gaseous WFCl2, name: dichlorofluorotungsten
functional: ωB97M-V//ωB97X-D3(BJ)
remark: not checked against measurements; a ground state's spin is unsure
adiabatic ionization energy (AIE): 8.34 eV
adiabatic electron affinity E_ea: 1.49 eV
anion vertical electron detachment energy (VEDE): 2.42 eV

gaseous CF2CO
functional: ωB97M-V//ωB97X-D3(BJ)
remark: not checked against measurements
adiabatic ionization energy (AIE): 9.30 eV

gaseous CoO(OH)2, name: dihydroxooxocobalt
functional: CCSD(T)//ωB97X-D3(BJ)
remark: not checked against measurements; a large triples correction
adiabatic ionization energy (rearranged cation): 10.35 eV

gaseous SbCl2(NHMe), name: dichloro(methylamido)antimony
functional: CCSD(T)//ωB97X-D3(BJ)
remark: not checked against measurements; the ion is at best metastable
adiabatic ionization energy (AIE): 8.75 eV

gaseous WOCl3(NCMe), name: (acetonitrile)trichlorooxotungsten
functional: ωB97M-V//ωB97X-D3(BJ)
remark: not checked against measurements
adiabatic ionization energy (AIE): 7.66 eV

gaseous ZnBr2, name: zinc dibromide
functional: r2SCAN-D4//ωB97X-D3(BJ)
remark: not checked against measurements
adiabatic ionization energy (AIE): 10.38 eV
vertical electron affinity: 0.46 eV
adiabatic electron affinity E_ea: 1.32 eV
anion vertical electron detachment energy (VEDE): 2.50 eV

gaseous GaMe(NC4H8), name: methyl(pyrrolidino)gallium
functional: ωB97M-V//ωB97X-D3(BJ)
remark: not checked against measurements
adiabatic ionization energy (AIE): 5.93 eV

gaseous RuO2Cl2, name: dichlorodioxoruthenium
functional: ωB97M-V//ωB97X-D3(BJ)
remark: not checked against measurements
adiabatic ionization energy (AIE): 10.45 eV
adiabatic electron affinity E_ea: 3.67 eV

gaseous PH2I, name: iodophosphine
functional: r2SCAN-D4//ωB97X-D3(BJ)
remark: not checked against measurements
adiabatic ionization energy (AIE): 9.05 eV
vertical electron affinity: 0.21 eV
adiabatic electron affinity E_ea: 1.36 eV
anion vertical electron detachment energy (VEDE): 2.35 eV

gaseous CrO, name: chromium monoxide
functional: r2SCAN-D4//ωB97X-D3(BJ)
adiabatic ionization energy (AIE): 8.42 eV

gaseous GeFBr3, name: tribromofluorogermane
functional: ωB97M-V//ωB97X-D3(BJ)
remark: not checked against measurements
adiabatic ionization energy (AIE): 10.65 eV
vertical electron affinity: 0.99 eV
adiabatic electron affinity E_ea: 2.22 eV
anion vertical electron detachment energy (VEDE): 3.49 eV

gaseous WO(NH2), name: amidooxotungsten
functional: PBE0-D3(BJ)//ωB97X-D3(BJ)
remark: not checked against measurements; a ground state's spin is unsure
adiabatic ionization energy (AIE): 7.67 eV
adiabatic electron affinity E_ea: 1.08 eV
anion vertical electron detachment energy (VEDE): 1.15 eV